{"compound": "Ta4Ga2N", "space_group": "Pbam", "system": "neutral N vacancy, 28-atom cell, from the pure elements", "method": "GGA-PBEsol", "formation energy [eV]": 3.94}
{"compound": "orthorhombic TaNbWSi₆", "space_group": "Fmm2", "method": "PET-OMat-S (machine-learned potential)", "mean atomic volume [Å³ per atom]": 14.4}
{"compound": "scheelite-type barium molybdate", "system": "Zr dopant on a Mo site, 1 out of 4", "method": "GGA-PBEsol", "total magnetic moment per cell [μB]": 2, "largest atomic spin magnetic moment [μB]": 0.377}
{"compound": "triclinic InSnSe₃", "space_group": "P1̄", "system": "neutral Se antisite on the In site, 30-atom supercell, referenced to the pure elements", "method": "HSE06", "remark": "doubtful: it includes the strain energy of another functional's geometry", "formation energy [eV]": 2.21}
{"compound": "TiVRuSn", "space_group": "F-43m", "method": "vdW-DF-cx", "remark": "doubtful: it includes the strain energy of another functional's geometry", "formation energy [eV atom⁻¹]": -0.31}
{"compound": "monoclinic FeCoNi₃Pt₃", "space_group": "C2/m", "method": "r2SCAN+rVV10", "mean atomic volume [Å³ per atom]": 12.7}
{"compound": "tetragonal Pt₂Pd₃", "space_group": "I4/mmm", "system": "Li dopant on a Pd site (next to 8 Pd and 4 Pt), 1 out of 15", "method": "GGA-PBEsol", "energy of substitution [eV]": -1.10}
{"compound": "PtCu8", "space_group": "I4/mmm", "method": "PET-MAD-S 1.6 (machine-learned potential)", "remark": "without LO-TO splitting", "top zone-centre optical mode [cm-1]": 229}
{"compound": "(1 1 0) monoclinic Ag₂PbBr₄ surface", "space_group": "C2/m", "system": "film thickness 4.2 Å", "method": "HSE06", "VBM depth below vacuum [eV]": 6.98}
{"compound": "A15 V₃Au", "space_group": "Pm3̄n", "system": "Ge dopant on a vanadium site, 1 out of 24", "method": "r²SCAN", "DOS within ~0.4 eV of EF [states/eV per atom]": 1.219}
{"compound": "tetragonal Sr₃Pt₄Zn₄", "space_group": "I4̄2m", "system": "neutral Pt vacancy, 33-atom supercell, referenced to the pure elements", "method": "BEEF-vdW", "remark": "doubtful: it includes the strain energy of another functional's geometry", "formation energy [eV]": 1.22}
{"compound": "Hg3Te2Cl2", "space_group": "I213", "system": "As substituting for Te, 1 in 8", "method": "GGA-PBEsol", "energy of substitution [eV]": 1.20}
{"compound": "(0 1 0) orthorhombic Au₃Ag₄ surface", "space_group": "Immm", "system": "film thickness 4.1 Å", "method": "r²SCAN", "mean distance to the closest neighbouring atom [angstrom]": 2.850, "film thickness t from the outermost nuclear positions [angstrom]": 2.405, "minimum interatomic distance [angstrom]": 2.845}
{"compound": "GaVO4", "space_group": "Cmcm", "method": "HSE03", "calculated electronic band gap [eV]": 4.61}
{"compound": "monoclinic HfTaTi₂Se₈", "space_group": "C2/m", "system": "2D sheet, 2 monolayers", "method": "r2SCAN+D3(BJ)", "cleavage energy [J m⁻²]": 0.42}
{"compound": "monoclinic Pb₅SnS₆", "space_group": "C2/m", "system": "neutral Pb vacancy (site 3 of 3), 36-atom supercell, referenced to the pure elements", "method": "MACE-MPA-0 (machine-learned potential)", "formation energy [eV]": 1.27}
{"compound": "(1 1 0) post-perovskite calcium stannate surface", "system": "film thickness 12.0 Å", "method": "r²SCAN", "conduction band minimum below the vacuum level [eV]": 3.64}
{"compound": "(0 1 0) monoclinic MoSi₃C₄ surface", "space_group": "Cm", "system": "film thickness 4.6 Å", "method": "MS-PBEl", "remark": "doubtful: it includes the strain energy of another functional's geometry", "E_surf [J m⁻²]": 2.05}
{"compound": "rhombohedral Al₆C₃N₂", "space_group": "R3̄m", "system": "Br dopant on a C site (4-fold site), 1 out of 9", "method": "LDA", "remark": "doubtful: it includes the strain energy of another functional's geometry", "energy of substitution [eV]": 2.25}
{"compound": "CaPd2NiGa4", "space_group": "R-3m", "system": "(10-10) surface, 4.8 Å film", "method": "HISS", "remark": "doubtful: it includes the strain energy of another functional's geometry", "E_surf [J m⁻²]": 1.15}
{"compound": "La2Sc2Ge2N", "space_group": "I4/mmm", "system": "neutral La-on-Sc antisite, 35-atom cell", "method": "BLYP", "DOS within ~0.4 eV of EF [states/eV per atom]": 0.651}
{"compound": "(0 0 1) orthorhombic SrGa₂Al surface", "space_group": "Pnma", "system": "film thickness 11.4 Å", "method": "WC", "workfunction [eV]": 3.20}
{"compound": "(0 0 1) orthorhombic PbVO₃Cl surface", "space_group": "Pnma", "system": "film thickness 10.7 Å", "method": "GGA-PBEsol", "conduction band minimum below the vacuum level [eV]": 5.46}
{"compound": "monoclinic BaGaP₂O₈", "space_group": "C2/m", "system": "neutral O vacancy (site 2 of 3), 36 atoms per supercell", "method": "vdW-DF2", "DOS within ~0.4 eV of EF [states/eV per atom]": 0.482}
{"compound": "Y2Co17", "space_group": "R-3m", "system": "neutral Co vacancy (10-fold site), 38-atom cell, Co-rich", "method": "GGA-PBEsol", "formation energy [eV]": 1.57}
{"compound": "RbKPtTe2", "space_group": "Imm2", "method": "r²SCAN", "remark": "doubtful", "effective mass of electrons [m0]": 0.43}
{"compound": "B19 TiPd", "space_group": "Pmma", "system": "Zr substituting for Ti, 1 in 16", "method": "r²SCAN", "DOS within ~0.4 eV of EF [states/eV per atom]": 1.055}
{"compound": "MgCoZn12", "space_group": "C2/m", "system": "(110) surface, 11.7 Å film", "method": "HSE06", "workfunction [eV]": 4.26}
{"compound": "MoBiF6", "space_group": "R-3", "system": "neutral Bi-on-Mo antisite, 32-atom cell, from the pure elements", "method": "HSE06", "remark": "doubtful: it includes the strain energy of another functional's geometry", "formation energy [eV]": 0.80}
{"compound": "monoclinic SrPt₂In₂", "space_group": "P2₁/m", "system": "La dopant on a Sr site, x_La = 25%", "method": "HSE06", "DOS within ~0.4 eV of EF [states/eV per atom]": 0.393}
{"compound": "tetragonal NaAgGa₂Te₄", "space_group": "I4̄", "method": "HSE06", "effective mass of electrons [m0]": 0.14}
{"compound": "tetragonal Co₄IrPtPd₂Si₄", "space_group": "I4̄2m", "method": "MACE-MPA-0 (machine-learned potential)", "transverse wave speed cT in a polycrystalline solid [km s⁻¹]": 2.548, "Debye characteristic temperature from elastic data [K]": 354.5}